r2SCAN meta-GGA predicts that the (213̄0) facet of trigonal In₁₃P₁₁S₃ [#143] (remark: may be polar) has a specific surface energy of 0.67 J/m^2.